URuGa (P31m) was studied in r²SCAN, where its near-Fermi-level density of states (DOS, window half-width ≈ 0.4 eV) equals 1.112 states/eV per atom, its spin polarization ratio near the Fermi energy equals 34.08 % and its maximum local spin moment equals 1.968 Bohr magnetons.

Within DFT-LDA, Ag5Al3 (No. 160) (remark: doubtful) is found to have a near-Fermi-level density of states (DOS, window half-width ≈ 0.4 eV) of 0.282 states/eV per atom.

Within r2SCAN+D4, a neutral vacant La site (Va_La) (site 1 of 7) in La13Zn2 (No. 2) (simulation box of 30 atoms) is found to have a near-Fermi-level density of states (DOS, window half-width ≈ 0.4 eV) of 1.317 states/eV per atom.

A Pd atom occupying an Au lattice site (Pd_Au) in NiAu3As8 (No. 148) (with 8.33% palladium) was studied in r²SCAN, where its near-Fermi-level density of states (DOS, window half-width ≈ 0.4 eV) equals 0.394 states/eV per atom.

A Bi atom occupying a Ta lattice site (Bi_Ta) in Sr3Ta2O7 (No. 139) (1-in-4 replacement) was studied in GGA-PBEsol, where its near-Fermi-level density of states (DOS, window half-width ≈ 0.4 eV) equals 0.287 states/eV per atom.

Within DFT-LDA, Ir2NiCu2Al3 (No. 35) is found to have a near-Fermi-level density of states (DOS, window half-width ≈ 0.4 eV) of 0.533 states/eV per atom.

A S atom occupying a Te lattice site (S_Te) in Sc4As3Te (No. 65) (1-in-4 replacement) was studied in rev-vdW-DF2, where its near-Fermi-level density of states (DOS, window half-width ≈ 0.4 eV) equals 0.301 states/eV per atom.

A Ge atom occupying a Sn lattice site (Ge_Sn) in L12 Ni3Sn (No. 221) (1-in-8 replacement) was studied in rSCAN, where its near-Fermi-level density of states (DOS, window half-width ≈ 0.4 eV) equals 0.777 states/eV per atom.